[HSE06 on r2SCAN+rVV10 geometries] 2L H-MoTe2 (parallel, AbA BcB), at 4 GPa vertical pressure, sites listed from the bottom up, capitals for anions (remark: not checked against measurements): valence band edge Ev at the zone centre relative to the vacuum above the top surface = -4.855 eV, wavefunction weight on layer 1 from the bottom at the valence band edge Ev = 47 %, wavefunction weight on layer 2 from the bottom at the valence band edge Ev = 53 %, CBM at K vs. vacuum (top surface) = -3.859 eV, share of the CBM partial charge density in layer 1 from the bottom = 100 %, share of the CBM partial charge density in layer 2 from the bottom = 0.00 %
[LDA] AbC-AbC-stacked parallel PtSe2 bilayer, stacking notation starts at the bottom, capitals mark anions (remark: not checked against measurements; rough, as the gap is nearly or fully closed): VBM relative to the vacuum level above = -4.944 eV, conduction band minimum relative to the top vacuum level = -4.811 eV
[rev-vdW-DF2] 5-layer stack of MoS2 in AbA CaC AbA CaC AcA stacking, stacking notation starts at the bottom, capitals mark anions (remark: not checked against measurements): VBM relative to the vacuum level above = -5.497 eV, conduction band minimum relative to the top vacuum level = -4.559 eV
[r2SCAN+rVV10] 180°-twisted SnSe2 bilayer with AbC AcB stacking, at 4 GPa vertical pressure, sites listed from the bottom up, capitals for anions (remark: not checked against measurements): vacuum-aligned VBM (upper-side vacuum as zero, at 0.39 of the Γ-to-K path) = -6.190 eV, wavefunction weight on layer 1 from the bottom at the valence band edge Ev = 51 %, wavefunction weight on layer 2 from the bottom at the valence band edge Ev = 49 %, energy of the conduction band bottom at M with the top-side vacuum level set to zero = -5.290 eV, share of the CBM partial charge density in layer 1 from the bottom = 30 %, share of the CBM partial charge density in layer 2 from the bottom = 70 %
[optB86b-vdW] a 5-layer stack of BN in Ab Ca Ab Bc Cb stacking, sites lettered from the bottom, anions in capitals (remark: not checked against measurements): VBM relative to the vacuum level above = -5.765 eV, conduction band minimum relative to the top vacuum level = -1.698 eV
[LDA] α-In2Se3 homobilayer in the AbBcA BaCcB configuration with both tetrahedrally coordinated sides at the outer surfaces, at 4 GPa vertical pressure, sites listed from the bottom up, capitals for anions (remark: not checked against measurements; a layer's own planes slip at some shifts, so it may keep its form only by symmetry): VBM relative to the vacuum level above = -4.780 eV, conduction band minimum relative to the top vacuum level = -4.595 eV
[rev-vdW-DF2 with spin-orbit coupling] a parallel bilayer of InSe in AbbA BccB stacking, under a vertical pressure of 0.5 GPa, sites lettered from the bottom, anions in capitals (remark: not checked against measurements): vacuum-aligned VBM (upper-side vacuum as zero, at 0.19 of the Γ-to-K path) = -5.784 eV, wavefunction weight on layer 1 from the bottom at the valence band edge Ev = 50 %, wavefunction weight on layer 2 from the bottom at the valence band edge Ev = 50 %, conduction band minimum at Γ relative to the top vacuum level = -4.886 eV, share of the CBM partial charge density in layer 1 from the bottom = 48 %, share of the CBM partial charge density in layer 2 from the bottom = 52 %
[LDA] bilayer of H-MoSTe (S-Mo-Te from the bottom) on MoSe2 in AbA BcB stacking, bottom-up stacking notation, uppercase anions, strained into a commensurate 1×1 cell (remark: not checked against measurements): VBM relative to the vacuum level above = -3.834 eV, conduction band minimum relative to the top vacuum level = -3.555 eV